Al1 Sb1 Sn1 Te4 (R3m) by rVV10 -> formation energy -0.22 eV per atom
Ag8 In1 (I4/mmm) by PBEsol+D3(BJ) (remark: doubtful: it includes the strain energy of another functional's geometry) -> formation energy 0.00 eV per atom
Al1 As6 Ga3 In2 (P3m1) by r²SCAN -> formation energy -0.43 eV per atom
Cu1 Ta1 Ti1 (P4/nmm) by r²SCAN -> formation energy -0.07 eV per atom
Ag2 Cd1 Te4 Th1 (P2/m) by MS0 (remark: doubtful: it includes the strain energy of another functional's geometry) -> formation energy -0.45 eV per atom
TlPbGaF6 (P3) by DFT-LDA (remark: doubtful: it relaxed to a cell whose proportions differ from the given one's by over 8%) -> formation energy -2.50 eV per atom
Pb3 Pt4 Si1 Ti4 (Amm2) by r²SCAN -> formation energy -0.73 eV per atom
Cu1 Nb5 (P4/mmm) by MACE-MPA-0 (machine-learned potential) -> formation energy 0.04 eV per atom